Computed values

r²SCAN gives antifluorite Sr2Si a Hill-averaged Poisson ratio of 0.237, a longitudinal sound velocity vl (polycrystalline) of 4.355 km/s, an isotropic aggregate VS of 2.556 km/s and a Debye temperature ΘD from the average sound velocity of 253.0 K.